{"compound": "the aqueous cleavage of the Zn-Te bond of Zn(OH)(H2O)2-TeH (a cluster model of ZnTe) by HF", "system": "3 further explicit waters, etchant at 1 mol/L, a path on which the metal first binds the new group", "method": "r2SCAN-D4/SMD//B3LYP-D4", "remark": "this method missed its lab check; a structure keeps a stray imaginary mode; the metal has fewer neighbors than in many solids, so may react far more easily than its film; the metal may hold too few waters; ωB97M-V's barriers on metals are below measured ones", "ΔG‡ at 25 °C (maximum rise in G from the reactants or any prior minimum) [kJ mol⁻¹]": 50.6, "log10 of the pseudo-first-order Eyring rate constant per bond in s⁻¹ at 25 °C and 1 mol/L etchant": 3.9}
{"compound": "the aqueous cleavage of the Si-Si bond of SiH3-SiH3 (a cluster model of silicon) by F⁻", "system": "6 further explicit waters, etchant at 1 mol/L, an alternative to the lowest path found, direct path with no adduct", "method": "ωB97M-V/C-PCM//B3LYP-D4", "remark": "this method missed its lab check; rough, as a constrained structure stands in for a saddle", "ΔG‡ at 25 °C (maximum rise in G from the reactants or any prior minimum) [kJ mol⁻¹]": 100.7}
{"compound": "the aqueous cleavage of the Al-N bond of Al(OH)2(H2O)-NH2 (a cluster model of AlN) by H3PO4", "system": "3 further explicit waters, etchant at 1 mol/L, a path on which the metal first binds the new group", "method": "ωB97M-V/SMD//B3LYP-D4", "remark": "this method missed its lab check; the metal has fewer neighbors than in many solids, so may react far more easily than its film; the metal may hold too few waters; ωB97M-V's barriers on metals are below measured ones", "ΔG‡ at 25 °C (maximum rise in G from the reactants or any prior minimum) [kJ mol⁻¹]": 43.4, "log10 of the pseudo-first-order Eyring rate constant per bond in s⁻¹ at 25 °C and 1 mol/L etchant": 5.2}
{"compound": "the aqueous cleavage of the Si-C bond of Si(OH)3-C2H5 (a cluster model of a low-k film, as made or after a plasma) by HF2⁻", "system": "3 further explicit waters, etchant at 1 mol/L, an alternative to the lowest path found, dissociative path", "method": "ωB97M-V/SMD//B3LYP-D4", "remark": "this method missed its lab check; rough, as a constrained structure stands in for a saddle", "ΔG‡ at 25 °C (maximum rise in G from the reactants or any prior minimum) [kJ mol⁻¹]": 185.6}
{"compound": "aqueous cleavage of the Ge-O bond of Ge(OH)₃-OGe(OH)₃ (a cluster model of GeO₂) by oxalic acid", "system": "microsolvated by 3 extra waters, 1 mol/L etchant, associative route, not the most favorable path found", "method": "r2SCAN-D4/SMD//B3LYP-D4", "remark": "this method missed its lab check", "ΔG‡ at 25 °C (maximum rise in G from the reactants or any prior minimum) [kJ mol⁻¹]": 43.1}
{"compound": "the aqueous oxidation of the Si-Si bond of Si(OH)-Si at a corner of a ten-atom cage cut from silicon and capped with H, as on a (111) face (a cluster model of silicon) by ClO⁻", "system": "3 further explicit waters, etchant at 1 mol/L, one-step oxidation", "method": "ωB97M-V/SMD//B3LYP-D4", "remark": "this method missed its lab check; only the oxidant's O transfer was searched, and its Cl transfer may be much faster", "ΔG‡ at 25 °C (maximum rise in G from the reactants or any prior minimum) [kJ mol⁻¹]": 36.1, "log10 of the pseudo-first-order Eyring rate constant per bond in s⁻¹ at 25 °C and 1 mol/L etchant": 6.5, "log k_2 (Eyring, per bond, k_2 in M⁻¹ s⁻¹, 25 °C, infinite dilution)": 6.5}
{"compound": "the aqueous cleavage of the W-O bond of WO2(OH)-OWO2OH (a cluster model of WO3) by acid hydrolysis with H3O⁺", "system": "1 further explicit water, etchant at 1 mol/L, hydrolysis", "method": "ωB97M-V/C-PCM//B3LYP-D4", "remark": "this method missed its lab check; rough, as its top isn't a saddle; the metal has fewer neighbors than in many solids, so may react far more easily than its film; the metal may hold too few waters; with so few waters the barrier may be far off; ωB97M-V's barriers on metals are below measured ones; forms with a further bridge, which can be much lower, were left out", "ΔG‡ at 25 °C (maximum rise in G from the reactants or any prior minimum) [kJ mol⁻¹]": 70.9, "log10 of the pseudo-first-order Eyring rate constant per bond in s⁻¹ at 25 °C and 1 mol/L etchant": 0.4}
{"compound": "aqueous cleavage of the Ge-N bond of Ge(OH)3-NHGeH3 (a cluster model of germanium oxynitride) by H2O2 (keeping its O-O bond)", "system": "3 added explicit waters, c(etchant) = 1 mol/L, along the associative path", "method": "PBE0-D3(BJ)/SMD//B3LYP-D4", "remark": "this method missed its lab check", "ΔG‡ at 25 °C (maximum rise in G from the reactants or any prior minimum) [kJ mol⁻¹]": 50.5, "log10 of the pseudo-first-order Eyring rate constant per bond in s⁻¹ at 25 °C and 1 mol/L etchant": 3.9}
{"compound": "acidic Si–O hydrolysis (cluster: Si(OH)₂F-OSi(OH)₃, model for: SiO₂, etchant: aq. H₃O⁺)", "system": "6 added explicit waters, c(etchant) = 1 mol/L, along the associative path", "method": "PBE0-D3(BJ)/SMD//B3LYP-D4", "remark": "this method missed its lab check; probably too high, as the hydronium must stay beside the bond", "ΔG‡ at 25 °C (maximum rise in G from the reactants or any prior minimum) [kJ mol⁻¹]": 58.8, "log10 of the pseudo-first-order Eyring rate constant per bond in s⁻¹ at 25 °C and 1 mol/L etchant": 2.5}
{"compound": "aqueous cleavage of the Zn-O bond of Zn(OH)(H2O)2-OZn(OH)(H2O)2 (a cluster model of an oxide of In, Ga, Zn or Sn, such as IGZO or ITO) by HF2⁻ with NH4⁺", "system": "alternative to the lowest reaction path found, bond from metal to entering group formed first, 3 extra explicit waters, c(etchant) = 1 mol/L, etchant fragments already together", "method": "r2SCAN-D4/SMD//B3LYP-D4", "remark": "this method missed its lab check; the metal has fewer neighbors than in many solids, so may react far more easily than its film; the metal may hold too few waters; ωB97M-V's barriers on metals are below measured ones; forms with a further bridge, which can be much lower, were left out", "ΔG‡ at 25 °C (maximum rise in G from the reactants or any prior minimum) [kJ mol⁻¹]": 64.1}
{"compound": "aqueous cleavage of the Si-O bond of Si(OH)2-O in the ring Si(OH)2O(SiH2O)4 (a cluster model of SiO2) by HF with H3PO4", "system": "microsolvated by 3 additional H2O, c(preassociated etchant) = 1 mol/L, associative path", "method": "PBE0-D3(BJ)/SMD//B3LYP-D4", "remark": "this method missed its lab check", "ΔG‡ at 25 °C (maximum rise in G from the reactants or any prior minimum) [kJ mol⁻¹]": 46.4, "per-bond log10 TST rate (rate in s⁻¹) for 1 M preassociated etchant at T = 25 °C": 4.7}
{"compound": "aqueous cleavage of the Ti-O bond of TiF₃-OSi(OH)₃ (a cluster model of a silicate of Ti) by water", "system": "hydrolytic cleavage in neat water with 3 additional explicit waters", "method": "ωB97M-V/SMD//B3LYP-D4", "remark": "this method missed its lab check; rough, as its top isn't a saddle; the metal has fewer neighbors than in many solids, so may react far more easily than its film; the metal may hold too few waters; ωB97M-V's barriers on metals are below measured ones; forms with a further bridge, which can be much lower, were left out", "ΔG‡ at 25 °C (maximum rise in G from the reactants or any prior minimum) [kJ mol⁻¹]": 39.7, "log₁₀(k_TST/s⁻¹) per bond (pure H₂O, 25 °C)": 5.8}
{"compound": "Si–N bond scission by aqueous HF/H₃PO₄ in the SiN_x model cluster Si(NHSiH₃)(OH)₂-NHSiH₃", "system": "microsolvated by 3 additional H2O, c(preassociated etchant) = 1 mol/L, associative path", "method": "PBE0-D3(BJ)/SMD//B3LYP-D4", "remark": "this method missed its lab check; ωB97M-V's Si-N barriers are far below those from measured etch rates", "ΔG‡ at 25 °C (maximum rise in G from the reactants or any prior minimum) [kJ mol⁻¹]": 37.7, "per-bond log10 TST rate (rate in s⁻¹) for 1 M preassociated etchant at T = 25 °C": 6.2}
{"compound": "hydrolytic scission of the Si–O linkage of Si(NH₂)₃-OSiH₃, a molecular model of silicon oxynitride, facilitated by NH₃ in aqueous medium", "system": "3 added explicit waters, c(etchant) = 1 mol/L, along the associative path", "method": "r2SCAN-D4/SMD//B3LYP-D4", "remark": "this method missed its lab check; probably overstates the barrier, as another protonated group would leave first", "Gibbs free energy barrier at 25 °C (largest rise from the reactants or any preceding minimum, including off-path minima) [kJ mol⁻¹]": 73.5, "log10 of the pseudo-first-order Eyring rate constant per bond in s⁻¹ at 25 °C and 1 mol/L etchant": -0.1}
{"compound": "combined attack of HF and H₃O⁺ on a Si(GeH₃)₃-GeH₃ cluster representing SiGe with Si–Ge bond rupture in aqueous medium", "system": "explicit solvation by 3 extra waters, 1 molar etchant in preassociated form, direct channel, not via an adduct", "method": "LC-ωPBE-D3(BJ)/SMD//B3LYP-D4", "remark": "this method missed its lab check; ωB97M-V's barriers for Ge and SiGe are far above those from measured etch rates", "ΔG‡ at 25 °C (maximum rise in G from the reactants or any prior minimum) [kJ mol⁻¹]": 163.5, "per-bond log10 TST rate (rate in s⁻¹) for 1 M preassociated etchant at T = 25 °C": -15.9}
{"compound": "the aqueous cleavage of the Si-O bond of Si(OH)3-OSi(OH)3 (a cluster model of SiO2) by H3PO4", "system": "2 further explicit waters, etchant at 1 mol/L, associative path", "method": "PBE0-D3(BJ)/SMD//B3LYP-D4", "remark": "this method missed its lab check", "ΔG‡ at 25 °C (maximum rise in G from the reactants or any prior minimum) [kJ mol⁻¹]": 79.9, "log10 of the pseudo-first-order Eyring rate constant per bond in s⁻¹ at 25 °C and 1 mol/L etchant": -1.2}